{"compound": "sublimation Cu2(C10H21N2)2(s) → Cu2(C10H21N2)2(g) (C10H21N2 has SMILES CCC(C)N=C(C)[N-]C(C)CC)", "system": "molecular solid with C2/c symmetry, 2-formula-unit primitive cell, idealized ordered version of a disordered crystal", "method": "rev-vdW-DF2", "remark": "this method missed its lab check on differences between like compounds; the crystal's structure is less sure, from a coarse mesh", "Δ_subE_ZPE [kJ mol⁻¹]": -0.5}
{"compound": "sublimation Al2(C4H10NO)2(Me)4(s) → Al2(C4H10NO)2(Me)4(g) (C4H10NO has SMILES CNCCC[O-])", "system": "2 formula units per primitive cell of the P21/c molecular crystal", "method": "rev-vdW-DF2", "remark": "this method missed its lab check on differences between like compounds", "Δ_subE_ZPE [kJ mol⁻¹]": -5.0}
{"compound": "solid Al(C3H9As)Br3 (C3H9As has SMILES C[As](C)C)", "system": "hypothetical molecular crystal, P21/m, primitive cell containing 2 f.u., structure prototype: the Ga analog", "method": "rev-vdW-DF2", "remark": "this method missed its lab check on differences between like compounds", "Δ_subE_ZPE [kJ mol⁻¹]": -2.1}
{"compound": "the sublimation Al2(NHtBu)2Cl4(s) → Al2(NHtBu)2Cl4(g)", "system": "molecular crystal, space group P21/c, 2 formula units per primitive cell, hypothetical packing copied from the Ga analogue", "method": "rev-vdW-DF2", "remark": "this method missed its lab check on differences between like compounds", "Δ_subE_ZPE [kJ mol⁻¹]": -1.8}
{"compound": "solid Hf(NO3)4", "system": "molecular crystal, space group P21/c, 4 formula units per primitive cell, hypothetical packing copied from the Ti analogue", "method": "rev-vdW-DF2", "remark": "this method missed its lab check on differences between like compounds", "Δ_subE_ZPE [kJ mol⁻¹]": -3.8}
{"compound": "solid C2H10BN (SMILES [BH3-][NH+](C)C)", "system": "4 formula units per primitive cell of the P21/c molecular crystal", "method": "rev-vdW-DF2", "remark": "this method missed its lab check on differences between like compounds", "Δ_subE_ZPE [kJ mol⁻¹]": -4.1}
{"compound": "sublimation 1/2 In2(C2H7N2)2(Me)4(s) → InC4H13N2(g) (C2H7N2 has SMILES CN(C)[NH-])", "system": "molecular crystal, SG P-1, 1 f.u./primitive cell, hypothetical structure modeled on the Ga analog", "method": "rev-vdW-DF2", "remark": "this method missed its lab check on differences between like compounds; the real compound may be bridged, and far less volatile", "Δ_subE_ZPE [kJ mol⁻¹]": -7.6}
{"compound": "solid Hf(C7H7)(C5H5) (C7H7 has SMILES C1=CC=C[CH-]C=C1)", "system": "molecular crystal, space group Pnma, 4 formula units per primitive cell, hypothetical packing copied from the Zr analogue", "method": "rev-vdW-DF2", "remark": "this method missed its lab check on differences between like compounds", "Δ_subE_ZPE [kJ mol⁻¹]": -3.1}
{"compound": "solid In(C9H19N)(C3HF6O)3 (C9H19N has SMILES CC1(C)CCCC(C)(C)N1, C3HF6O has SMILES [O-]C(C(F)(F)F)C(F)(F)F)", "system": "molecular crystal, space group P21/c, 4 formula units per primitive cell", "method": "rev-vdW-DF2", "remark": "this method missed its lab check on differences between like compounds", "Δ_subE_ZPE [kJ mol⁻¹]": -3.4}
{"compound": "solid-phase BBr3", "system": "2 formula units per primitive cell of the P63/m molecular crystal", "method": "rev-vdW-DF2", "remark": "this method missed its lab check on differences between like compounds", "Δ_subE_ZPE [kJ mol⁻¹]": -1.2}
{"compound": "sublimation 1/2 Cu2(C9H19N2O)2(s) → CuC9H19N2O(g) (C9H19N2O has SMILES CCOC(=NC(C)C)[N-]C(C)C)", "system": "2 formula units per primitive cell of the P21/c molecular crystal", "method": "rev-vdW-DF2", "remark": "this method missed its lab check on differences between like compounds", "Δ_subE_ZPE [kJ mol⁻¹]": -7.5}
{"compound": "solid Co(C5Me5)2", "system": "molecular crystal, space group Cmce, 2 formula units per primitive cell", "method": "rev-vdW-DF2", "remark": "this method missed its lab check on differences between like compounds; the crystal has an imaginary mode", "Δ_subE_ZPE [kJ mol⁻¹]": -4.0}